Simulation summary

| Crystal | Space group | Method | Cell volume per atom [Å3/atom] |
|---|---|---|---|
| chalcopyrite ZnSiP2 | I-42d | PET-MAD-S 1.6+D3(BJ) (machine-learned potential) | 18.6 |